[r2SCAN+rVV10] tetragonal ordered Ga0.75Al0.25 in I4/mmm, at 8 GPa: N(E) within ~0.2 eV of EF = 0.381 states/eV per atom, Fermi velocity averaged over the Fermi surface = 15.12 10⁵ m/s